Relaxed structures from a DFT study of these cases:
- an O vacancy with added N near the interface of Al2O3 on In0.5Ga0.5As(110)
- an O vacancy near the interface of Al2O3 on In0.5Ga0.5As(110)

They can include metastable forms and reference structures, such as a clean host or a free molecule. Learned potentials proposed many of the starting structures, and made any amorphous part.

A periodic cell (Al60As54Ga30H4In24NO89, charge -1), relaxed in r2SCAN:
262
Lattice="11.849 0 0 0 12.4576 0 0.4713 -0.3127 30.4117" pbc="T T T"
As 1.659 4.126 0.128
As 1.629 8.231 0.172
As 7.361 8.264 0.171
As 1.637 12.434 0.301
As 7.818 4.149 0.43
Ga 3.098 6.192 0.474
Ga 9.073 1.905 0.642
Ga 8.898 6.458 0.657
Ga 8.936 10.034 0.718
Ga 2.769 2.094 0.842
Ga 2.745 10.295 0.791
As 7.728 12.285 0.792
H 8.534 12.298 2.075
In 0.232 4.13 2.343
In 0.281 8.222 2.428
In 6.12 4.169 2.496
As 10.444 6.201 2.548
In 6.062 8.214 2.461
In 0.176 12.359 2.488
As 10.492 2.033 2.62
As 4.459 2.12 2.607
As 4.436 6.167 2.569
As 10.45 10.244 2.626
As 4.408 10.26 2.589
In 5.846 12.401 2.692
Ga 9.01 2.02 4.645
As 1.696 4.121 4.565
As 7.669 4.107 4.613
Ga 9.044 6.186 4.629
As 1.744 8.22 4.611
As 7.639 8.239 4.575
Ga 9.001 10.313 4.643
As 1.734 12.4 4.615
Ga 3.069 2.057 4.683
Ga 3.13 6.156 4.651
Ga 3.075 10.308 4.679
As 7.61 12.401 4.659
In 0.13 -0.05 6.693
As 4.446 2.033 6.742
As 10.369 2.015 6.713
In 0.118 4.096 6.668
In 6.072 4.095 6.715
As 4.462 6.158 6.719
As 10.372 6.171 6.712
In 0.119 8.245 6.673
In 6.062 8.233 6.685
As 4.469 10.319 6.707
As 10.375 10.331 6.686
In 6.048 -0.044 6.77
As 1.718 -0.055 8.775
As 7.649 -0.051 8.829
Ga 3.067 2.034 8.818
Ga 9.02 2.019 8.813
As 1.692 4.099 8.771
As 7.653 4.09 8.807
Ga 3.07 6.169 8.768
Ga 9.018 6.17 8.805
As 1.707 8.248 8.757
As 7.656 8.245 8.766
Ga 3.082 10.32 8.759
Ga 9.014 10.329 8.755
As 4.449 6.156 10.808
In 6.049 8.225 10.85
As 4.475 10.316 10.783
As 10.363 10.325 10.803
In 11.974 -0.054 10.87
In 6.028 -0.034 10.908
As 4.425 2.027 10.894
As 10.364 2.018 10.894
In 6.051 4.084 10.902
In 11.973 4.084 10.892
As 10.376 6.166 10.882
In 11.977 8.251 10.866
Ga 8.912 10.347 12.807
As 1.756 -0.092 12.925
Ga 3.099 6.163 12.873
As 1.744 8.248 12.921
As 7.606 8.225 12.945
Ga 3.15 10.311 12.858
As 7.583 -0.02 12.998
Ga 3.102 2.004 13.016
Ga 8.984 2.018 12.988
As 1.746 4.086 12.956
As 7.609 4.099 13.012
Ga 8.992 6.168 12.962
As 10.224 10.297 14.81
In 11.837 -0.135 14.865
As 4.57 10.388 14.859
As 10.441 2.029 15.006
As 4.386 6.144 14.964
As 10.413 6.172 15.001
In 11.903 8.347 14.957
As 4.448 1.996 15.141
In 6.02 4.074 15.148
In 12.016 4.094 15.054
In 5.993 8.207 15.051
In 6.234 -0.01 15.308
Ga 2.622 6.471 16.672
Ga 3.015 10.307 16.727
As 1.605 -0.09 16.916
Ga 2.79 2.029 17.006
As 7.932 3.809 16.999
Ga 8.96 6.034 17.001
Ga 9.02 10.242 16.983
As 1.374 8.484 17.141
As 7.537 8.067 17.165
As 1.505 4.268 17.32
As 7.789 -0.056 17.423
Ga 9.613 1.671 17.371
H 3.982 10.43 17.974
N 10.405 9.912 18.191
H 7.136 3.998 18.277
O 3.573 6.64 18.333
O 10.815 2.813 18.459
O 3.396 1.442 18.891
O 9.963 5.528 18.864
O 10.482 0.489 19.015
O 4.964 4.062 19.137
Al 11.331 4.429 19.078
Al 10.987 11.31 19.127
Al 2.092 0.135 19.289
Al 3.767 5.277 19.401
Al 3.845 7.842 19.588
Al 7.033 8.43 19.616
O 5.146 9.015 19.591
Al 9.745 9.081 19.647
O 8.022 9.855 19.719
O 0.789 11.223 19.764
O 8.738 7.645 19.869
Al 11.183 1.816 19.96
Al 4.019 2.671 19.983
O 6.252 11.563 20.054
O 2.765 4.068 20.242
O 1.116 1.379 20.273
Al 8.989 6.021 20.251
Al 4.854 10.608 20.326
O 3.2 11.279 20.259
O 5.937 2.289 20.403
Al 6.234 4.006 20.385
O 0.721 5.716 20.426
O 2.282 8.377 20.36
O 4.495 6.486 20.538
Al 1.87 10.124 20.545
O 7.336 5.374 20.55
Al 6.326 0.662 20.742
O 10.971 3.607 20.744
O 11.249 8.512 20.729
O 10.056 10.772 20.787
Al 8.159 11.18 20.778
Al 0.779 7.404 20.912
O 8.055 0.517 21.101
O 6.679 7.933 21.4
Al 1.649 4.611 21.497
Al 5.927 6.309 21.607
O 10.678 1.192 21.689
O 3.559 2.132 21.675
Al 1.868 1.783 21.8
O 5.432 4.479 21.92
O 9.821 5.926 21.876
Al 11.14 9.952 21.971
O 5.28 0.42 22.095
O 4.976 10.19 22.113
Al 9.017 1.398 22.224
Al 10.221 4.199 22.238
O 1.165 9.967 22.161
O 7.754 10.484 22.413
O 1.153 3.192 22.542
Al 6.453 9.251 22.541
O 8.755 3.136 22.603
O 2.612 5.435 22.727
O 0.567 7.082 22.733
O 1.427 0.492 22.961
Al 4.834 1.979 22.99
Al 10.62 7.168 22.987
Al 11.481 0.414 23.052
O 5.194 6.577 23.185
O 10.405 8.889 23.211
Al 4.769 11.612 23.24
Al 4.307 5.019 23.334
O 11.031 11.246 23.32
O 8.927 0.441 23.715
O 11.134 4.373 23.726
Al 1.951 9.665 23.711
O 2.888 8.186 23.835
O 6.459 1.982 23.902
Al 1.955 6.622 23.92
Al 7.952 11.383 23.955
Al 7.619 3.307 24.102
O 4.274 3.414 24.057
O 3.191 10.907 24.135
O 4.1 0.741 24.163
O 6.127 8.736 24.182
O 6.254 11.69 24.221
Al 0.474 2.985 24.307
O 11.189 1.548 24.37
Al 4.523 7.646 24.406
Al 2.358 0.543 24.488
O 6.959 4.763 24.649
O 10.124 6.705 24.616
Al 10.714 10.042 24.611
O 3.586 6.028 24.918
O 0.697 9.683 24.926
O 2.062 2.218 24.976
O 8.856 10.282 24.977
Al 9.52 1.275 25.225
Al 6.029 0.701 25.26
O 8.838 2.918 25.348
Al 11.233 5.333 25.258
O 0.904 6.395 25.401
Al 3.692 2.775 25.584
O 12.093 3.837 25.866
Al 6.549 8.514 25.898
O 7.723 0.482 25.971
Al 3.315 11.003 25.974
O 2.06 -0.208 26.053
O 7.523 7.017 26.072
Al 9.275 7.031 26.146
O 4.819 8.172 26.134
O 5.026 1.799 26.346
Al 6.858 5.313 26.28
O 4.911 11.427 26.337
O 10.771 10.314 26.391
Al 3.781 5.603 26.642
O 2.995 3.979 26.746
O 10.197 5.646 26.761
O 2.517 9.694 26.841
Al 0.654 9.939 26.777
Al 8.977 10.095 26.796
O 10.096 1.409 26.88
O 7.132 9.812 26.941
O 5.377 5.424 27.068
Al 1.185 6.813 27.145
Al 8.989 3.045 27.15
Al 1.324 3.665 27.262
O 9.449 8.364 27.286
O 2.902 6.951 27.445
O 7.737 4.307 27.479
Al 3.74 8.555 27.532
O 12.149 8.269 27.589
Al 7.916 0.338 27.733
Al 5.748 10.72 27.713
Al 1.765 0.318 27.823
O 0.946 1.97 27.823
O 0.742 5.268 27.956
O 0.504 11.455 27.965
O 9.072 11.466 27.986
Al 4.968 1.212 28.09
Al 11.09 1.85 28.244
O 6.28 -0.128 28.308
O 3.394 0.577 28.261
O 8.044 1.989 28.276
O 10.405 3.5 28.316
Al 10.855 5.204 28.348
O 4.738 9.561 28.516
Al 10.663 8.246 28.62
Al 10.726 11.476 28.78
Al 6.957 3.324 28.852
O 5.436 2.574 29.033
O 10.511 6.598 29.353
O 10.702 0.702 29.504
O 10.584 9.807 29.486
H 4.643 5.887 29.74

A periodic cell (Al60As54Ga30H4In24NO89, charge +2, net moment 1 μB), relaxed in r2SCAN:
262
Lattice="11.849 0 0 0 12.4576 0 0.4713 -0.3127 30.4117" pbc="T T T"
As 1.627 4.099 0.149
As 1.601 8.205 0.21
As 7.345 8.271 0.178
As 1.606 12.397 0.326
As 7.815 4.164 0.444
Ga 3.067 6.163 0.497
Ga 9.062 1.921 0.653
Ga 8.889 6.479 0.677
Ga 8.918 10.049 0.725
As 7.713 12.293 0.804
Ga 2.718 2.058 0.879
Ga 2.699 10.267 0.863
H 8.516 12.308 2.089
In 0.192 4.096 2.357
In 6.097 4.131 2.494
In 0.256 8.191 2.464
In 6.036 8.174 2.461
In 0.137 12.323 2.507
As 4.434 2.08 2.627
As 4.411 6.125 2.591
As 10.42 6.174 2.58
As 4.381 10.213 2.648
As 10.46 1.999 2.657
As 10.419 10.208 2.653
In 5.817 12.358 2.691
As 7.638 4.041 4.631
As 1.667 4.055 4.582
Ga 9.008 6.123 4.645
As 7.603 8.173 4.594
As 1.708 12.337 4.638
Ga 3.039 1.993 4.692
Ga 8.969 1.951 4.669
Ga 3.098 6.091 4.665
As 1.718 8.157 4.659
Ga 3.044 10.245 4.729
Ga 8.963 10.245 4.655
As 7.574 12.331 4.68
In 6.039 4.005 6.716
In 11.926 4.001 6.663
As 4.425 6.065 6.747
As 10.341 6.081 6.741
In 6.022 8.141 6.688
In 11.937 8.154 6.708
As 10.344 10.237 6.707
In 11.943 12.315 6.693
As 4.417 1.942 6.764
As 10.333 1.919 6.755
As 4.431 10.224 6.78
In 6.009 12.318 6.779
Ga 3.027 1.921 8.81
Ga 8.978 1.896 8.836
As 1.645 3.978 8.788
As 7.628 3.975 8.824
Ga 3.021 6.051 8.771
Ga 8.983 6.059 8.81
As 1.662 8.13 8.832
As 7.622 8.129 8.783
Ga 3.037 10.2 8.818
Ga 8.985 10.207 8.753
As 1.686 12.287 8.791
As 7.618 12.279 8.856
As 4.423 6.017 10.812
In 6.014 8.092 10.842
As 10.334 10.185 10.821
As 4.409 1.883 10.893
In 6.018 3.942 10.885
In 11.914 3.942 10.881
As 10.328 6.031 10.924
In 11.938 8.103 10.938
As 4.422 10.163 10.885
In 5.987 12.265 10.904
In 11.946 12.259 10.86
As 10.319 1.857 10.958
Ga 3.071 5.979 12.837
Ga 8.864 10.188 12.779
As 1.726 3.91 12.945
As 1.761 12.214 12.92
Ga 3.098 1.849 12.979
Ga 8.915 1.83 13.018
As 7.598 3.934 13.01
Ga 8.953 6.02 12.981
As 1.717 8.052 13.047
As 7.557 8.088 12.969
Ga 3.105 10.129 12.956
As 7.497 12.241 13.061
As 10.307 10.119 14.713
In 11.875 12.185 14.833
As 4.559 5.97 14.851
In 11.997 3.913 15.007
As 10.357 5.946 15.036
As 4.434 1.837 15.148
As 10.414 1.836 15.066
In 6.035 8.131 15.114
In 11.868 8.079 15.069
As 4.283 10.096 15.145
In 6.119 3.811 15.158
In 6.004 12.153 15.29
Ga 2.994 5.732 16.587
Ga 9.138 10.001 16.834
Ga 2.445 10.079 16.89
As 1.518 -0.104 17.023
Ga 2.857 1.932 17.024
As 7.974 3.638 17.121
Ga 9.026 5.872 17.109
As 7.991 12.196 17.082
As 7.635 7.936 17.189
As 1.466 4.066 17.3
Ga 9.775 1.749 17.473
As 0.396 8.717 17.623
H 3.329 9.371 18.133
N 10.676 9.862 18.118
O 3.325 6.658 18.204
H 7.184 3.728 18.413
O 10.969 2.914 18.535
O 3.429 1.495 18.898
O 9.96 5.566 18.913
O 10.488 0.574 18.982
O 4.931 4.175 19.08
Al 11.103 11.41 19.107
Al 11.364 4.543 19.264
Al 3.834 8.054 19.285
Al 2.154 0.194 19.36
Al 3.749 5.41 19.419
O 5.267 9.162 19.457
O 8.16 9.99 19.544
Al 7.107 8.557 19.571
Al 9.852 9.152 19.688
O 0.851 11.29 19.828
O 8.817 7.761 19.892
Al 11.225 1.892 20.034
Al 4.021 2.776 19.982
O 6.34 11.692 19.964
O 2.762 4.171 20.233
O 3.283 11.299 20.159
O 1.152 1.438 20.303
Al 6.228 4.12 20.321
Al 8.982 6.124 20.295
O 4.552 6.712 20.303
O 2.312 8.405 20.311
Al 4.961 10.692 20.309
O 5.94 2.389 20.366
O 0.674 5.722 20.388
O 7.326 5.494 20.476
Al 1.955 10.147 20.552
O 11.321 8.589 20.702
O 10.144 10.819 20.674
Al 8.19 11.271 20.71
Al 6.354 0.769 20.752
O 10.932 3.654 20.828
Al 0.82 7.444 20.883
O 8.097 0.613 21.059
O 6.723 8.056 21.324
Al 1.661 4.67 21.529
Al 5.881 6.463 21.489
O 10.689 1.219 21.682
O 3.575 2.208 21.66
Al 1.892 1.852 21.843
O 5.373 4.641 21.797
O 9.814 5.999 21.9
O 5.268 0.461 22.043
Al 11.225 10.021 21.957
O 5.038 10.257 22.062
Al 9.03 1.473 22.237
O 1.242 10.018 22.158
Al 10.183 4.274 22.311
O 7.812 10.556 22.331
Al 6.508 9.321 22.523
O 8.739 3.199 22.627
O 1.159 3.263 22.551
O 2.649 5.515 22.699
O 0.593 7.1 22.689
O 1.44 0.551 22.975
Al 4.841 2.013 22.997
Al 10.657 7.221 23.011
Al 11.49 0.477 23.075
O 5.177 6.706 23.076
O 10.452 8.948 23.16
Al 4.784 11.655 23.222
Al 4.362 5.108 23.311
O 11.052 11.297 23.274
O 8.959 0.493 23.703
Al 1.997 9.719 23.729
O 11.145 4.449 23.757
O 2.909 8.233 23.823
O 6.463 2.001 23.879
Al 1.992 6.678 23.918
Al 7.99 11.433 23.921
O 4.301 3.48 24.009
O 4.103 0.771 24.127
Al 7.584 3.345 24.136
O 6.189 8.791 24.148
O 3.265 10.921 24.133
O 6.29 11.727 24.158
Al 0.479 3.055 24.338
O 11.192 1.619 24.373
Al 4.56 7.723 24.371
Al 2.37 0.635 24.502
O 6.886 4.804 24.645
O 10.171 6.792 24.64
Al 10.738 10.091 24.586
O 3.662 6.082 24.888
O 0.716 9.743 24.904
O 8.883 10.32 24.935
O 2.093 2.308 24.958
Al 9.501 1.328 25.245
Al 6.008 0.672 25.297
Al 11.27 5.408 25.292
O 8.826 2.976 25.355
O 0.95 6.458 25.398
Al 3.725 2.88 25.57
O 12.12 3.905 25.89
Al 6.591 8.577 25.877
O 2.09 -0.145 26.04
O 7.745 0.515 25.959
O 7.557 7.076 26.049
Al 3.369 11.088 25.97
O 4.851 8.261 26.087
Al 9.306 7.102 26.171
O 5.02 1.859 26.322
Al 6.87 5.383 26.282
O 4.98 11.565 26.287
O 10.792 10.383 26.355
Al 3.816 5.684 26.635
O 3.02 4.065 26.735
O 10.229 5.716 26.778
O 2.549 9.776 26.811
Al 0.673 10.011 26.765
Al 9.01 10.165 26.778
O 10.107 1.482 26.885
O 7.163 9.89 26.904
O 5.404 5.531 27.091
Al 9.011 3.122 27.162
Al 1.214 6.888 27.156
Al 1.356 3.733 27.29
O 9.473 8.44 27.299
O 2.935 7.037 27.42
O 7.758 4.383 27.476
Al 3.774 8.633 27.489
O 12.173 8.345 27.587
Al 7.95 0.407 27.733
Al 5.794 10.807 27.684
Al 1.781 0.372 27.818
O 0.967 2.024 27.818
O 0.775 5.344 27.968
O 0.512 11.518 27.955
O 9.103 11.528 27.98
Al 4.972 1.281 28.085
O 6.306 -0.049 28.294
O 3.413 0.596 28.267
Al 11.108 1.914 28.255
O 8.055 2.061 28.265
O 10.429 3.568 28.326
Al 10.886 5.271 28.37
O 4.767 9.652 28.452
Al 10.69 8.309 28.637
Al 6.963 3.392 28.844
Al 10.744 11.534 28.806
O 5.435 2.656 29.001
O 10.527 6.662 29.371
O 10.706 0.765 29.516
O 10.594 9.865 29.509
H 4.61 5.862 29.764

A periodic cell (Al60As54Ga30H4In24NO89, charge +3), relaxed in r2SCAN:
262
Lattice="11.849 0 0 0 12.4576 0 0.4713 -0.3127 30.4117" pbc="T T T"
As 1.634 4.078 0.162
As 7.355 8.265 0.172
As 1.654 8.175 0.257
As 1.62 12.37 0.345
As 7.825 4.156 0.432
Ga 3.103 6.095 0.498
Ga 9.083 1.908 0.629
Ga 8.903 6.467 0.654
Ga 8.929 10.046 0.708
As 7.73 12.287 0.809
Ga 2.734 2.033 0.869
Ga 2.728 10.252 0.863
H 8.533 12.307 2.095
In 0.206 4.091 2.366
In 6.123 4.12 2.48
In 0.261 8.185 2.472
In 6.061 8.165 2.452
In 0.154 12.313 2.518
As 4.449 2.08 2.625
As 4.426 6.125 2.6
As 10.425 6.173 2.575
As 10.471 1.996 2.652
As 4.405 10.213 2.66
As 10.423 10.21 2.652
In 5.84 12.356 2.692
As 7.644 4.044 4.628
As 1.676 4.055 4.588
Ga 9.023 6.115 4.639
As 7.612 8.175 4.597
Ga 8.988 1.945 4.664
Ga 3.058 1.988 4.693
Ga 3.109 6.082 4.668
As 1.725 8.162 4.671
Ga 3.057 10.239 4.732
Ga 8.977 10.239 4.659
As 1.718 12.341 4.651
As 7.585 12.334 4.691
In 6.052 4.012 6.719
In 11.941 4.008 6.675
As 4.433 6.079 6.748
As 10.346 6.095 6.739
In 6.036 8.146 6.693
In 11.95 8.162 6.725
As 10.348 10.25 6.716
In 0.106 12.321 6.708
As 10.338 1.934 6.753
As 4.426 1.955 6.768
As 4.441 10.236 6.786
In 6.018 12.326 6.788
Ga 3.037 1.925 8.822
Ga 8.986 1.903 8.843
As 1.656 3.989 8.791
As 7.631 3.987 8.825
Ga 3.034 6.057 8.782
Ga 8.995 6.062 8.818
As 1.669 8.14 8.844
As 7.628 8.139 8.788
Ga 3.045 10.203 8.829
Ga 8.989 10.213 8.766
As 1.692 12.296 8.801
As 7.622 12.29 8.866
As 4.431 6.032 10.817
As 10.338 10.196 10.829
As 4.414 1.899 10.897
As 10.328 1.871 10.95
In 6.027 3.953 10.896
In 11.925 3.952 10.89
As 10.336 6.045 10.922
In 6.022 8.104 10.854
As 4.428 10.178 10.89
In 5.988 12.278 10.921
In 11.952 12.268 10.876
In 11.949 8.115 10.957
Ga 3.073 5.99 12.848
Ga 8.861 10.198 12.792
As 1.736 3.919 12.942
As 1.767 12.226 12.924
Ga 8.926 1.842 13.02
Ga 3.107 1.856 12.993
As 7.604 3.944 13.007
Ga 8.958 6.028 12.983
As 7.56 8.096 12.973
Ga 3.116 10.145 12.973
As 1.723 8.069 13.058
As 7.507 12.256 13.062
As 10.305 10.141 14.717
In 11.875 12.199 14.84
As 4.554 5.984 14.854
As 10.418 1.849 15.045
In 11.995 3.922 15.004
As 10.362 5.959 15.028
As 4.448 1.846 15.145
In 6.03 8.146 15.119
In 11.859 8.096 15.075
As 4.304 10.129 15.149
In 6.121 3.83 15.158
In 6.049 12.184 15.33
Ga 2.987 5.728 16.592
Ga 9.126 10.049 16.848
Ga 2.448 10.084 16.886
As 1.529 -0.1 17.009
Ga 2.861 1.933 17.018
As 7.973 3.657 17.098
Ga 9.019 5.889 17.098
As 7.637 7.96 17.178
As 7.966 12.219 17.171
As 1.459 4.058 17.295
Ga 9.74 1.716 17.46
As 0.391 8.727 17.624
H 3.331 9.367 18.12
N 10.67 9.864 18.119
O 3.319 6.653 18.204
H 7.163 3.75 18.375
O 10.938 2.904 18.517
O 3.426 1.492 18.888
O 9.954 5.565 18.897
O 10.493 0.563 18.978
O 4.927 4.172 19.074
Al 11.094 11.402 19.122
Al 11.349 4.531 19.245
Al 3.829 8.048 19.286
Al 2.15 0.191 19.352
Al 3.746 5.405 19.42
O 5.261 9.155 19.454
Al 7.101 8.553 19.569
O 8.158 9.98 19.553
Al 9.844 9.144 19.686
O 0.852 11.288 19.817
O 8.807 7.751 19.874
Al 11.216 1.886 20.019
Al 4.017 2.771 19.974
O 6.337 11.678 19.977
O 2.756 4.165 20.226
O 3.28 11.296 20.155
O 1.146 1.438 20.289
Al 6.223 4.115 20.316
Al 8.976 6.116 20.283
O 4.547 6.708 20.303
O 2.304 8.404 20.305
Al 4.954 10.683 20.309
O 5.936 2.385 20.357
O 0.667 5.719 20.378
O 7.321 5.487 20.468
Al 1.95 10.146 20.548
Al 6.351 0.765 20.743
O 11.308 8.579 20.705
O 10.141 10.814 20.679
Al 8.178 11.269 20.708
O 10.926 3.649 20.812
Al 0.813 7.438 20.876
O 8.093 0.61 21.055
O 6.721 8.05 21.321
Al 1.653 4.668 21.518
Al 5.88 6.457 21.485
O 10.686 1.217 21.675
O 3.571 2.202 21.652
Al 1.887 1.85 21.828
O 5.369 4.635 21.792
O 9.809 5.995 21.888
O 5.27 0.462 22.041
Al 11.216 10.016 21.96
O 5.032 10.251 22.062
Al 9.027 1.47 22.23
O 1.232 10.016 22.153
Al 10.177 4.271 22.296
O 7.808 10.552 22.334
O 1.154 3.259 22.541
Al 6.505 9.316 22.52
O 8.734 3.196 22.62
O 2.642 5.512 22.692
O 0.587 7.098 22.684
O 1.438 0.551 22.965
Al 4.838 2.013 22.988
Al 10.649 7.22 22.998
Al 11.488 0.474 23.065
O 5.173 6.701 23.071
O 10.449 8.946 23.168
Al 4.785 11.653 23.216
Al 4.353 5.105 23.301
O 11.05 11.296 23.278
O 8.952 0.492 23.7
O 11.14 4.447 23.741
Al 1.99 9.717 23.721
O 2.903 8.232 23.819
O 6.457 2.002 23.881
Al 1.985 6.676 23.907
Al 7.985 11.432 23.919
O 4.296 3.478 24.002
O 4.103 0.772 24.125
Al 7.583 3.345 24.129
O 6.185 8.786 24.146
O 3.258 10.921 24.123
O 6.284 11.725 24.163
Al 0.472 3.053 24.32
O 11.189 1.616 24.365
Al 4.555 7.72 24.363
Al 2.368 0.635 24.488
O 6.884 4.8 24.646
O 10.16 6.784 24.627
Al 10.736 10.093 24.591
O 3.657 6.081 24.883
O 0.715 9.744 24.907
O 8.884 10.326 24.94
O 2.086 2.306 24.957
Al 9.502 1.327 25.235
Al 6.006 0.682 25.286
Al 11.259 5.406 25.274
O 8.824 2.975 25.351
O 0.942 6.454 25.391
Al 3.722 2.876 25.559
O 12.107 3.903 25.873
Al 6.585 8.574 25.872
O 2.092 -0.145 26.029
O 7.736 0.517 25.958
O 7.549 7.071 26.049
Al 3.364 11.078 25.954
O 4.845 8.257 26.082
Al 9.298 7.097 26.157
O 5.012 1.855 26.325
Al 6.863 5.379 26.281
O 4.966 11.558 26.295
O 10.792 10.379 26.369
Al 3.815 5.683 26.627
O 3.018 4.063 26.725
O 10.227 5.717 26.77
O 2.547 9.774 26.811
Al 0.677 10.006 26.764
Al 9.001 10.162 26.777
O 10.106 1.475 26.879
O 7.156 9.884 26.906
O 5.399 5.527 27.097
Al 1.212 6.878 27.143
Al 9.004 3.114 27.155
Al 1.352 3.731 27.256
O 9.469 8.433 27.291
O 2.931 7.032 27.422
O 7.75 4.374 27.476
Al 3.772 8.628 27.481
O 12.18 8.337 27.597
Al 7.936 0.4 27.727
Al 5.783 10.797 27.685
Al 1.78 0.383 27.782
O 0.965 2.031 27.81
O 0.777 5.332 27.962
O 0.52 11.526 27.957
O 9.094 11.524 27.982
Al 4.962 1.273 28.083
Al 11.105 1.914 28.242
O 6.296 -0.058 28.299
O 3.395 0.609 28.288
O 8.055 2.052 28.267
O 10.421 3.564 28.323
Al 10.886 5.265 28.355
O 4.761 9.639 28.462
Al 10.684 8.303 28.621
Al 6.957 3.38 28.834
Al 10.743 11.531 28.783
O 5.432 2.642 29.012
O 10.53 6.654 29.368
O 10.712 0.764 29.511
O 10.597 9.86 29.501
H 4.631 5.834 29.758
